Compound & System & Functional & Remark & Result \\
\hline
F/SiO2(0001) (α-quartz, F coverage 9.7 nm⁻²) & etch step (*O)2SiF2 + HF(g) + HF(g) → (*O)SiF3 + *OH + HF(g) (HF breaking the Si-O back bond, with a second HF as the proton's relay), 1.44 nm² cell & rev-vdW-DF2//r²SCAN+rVV10 & not checked against measurements; a better way to the gas may need less & desorption energy of the gas-phase product 0.26 eV \\
Cl-covered Si(001)-2×1, strained by −1.5% in its plane & reaction SiH4(g) + Cl* → H* + SiH3Cl(g) (exchange with a surface group; the two bonds swap partners) at a surface Si atom, 2.29 nm² cell & ωB97M-V//r²SCAN+rVV10 with a CCSD(T) cluster correction & not checked against measurements; includes a rearrangement after desorption & desorption energy of the gaseous product -0.06 eV \\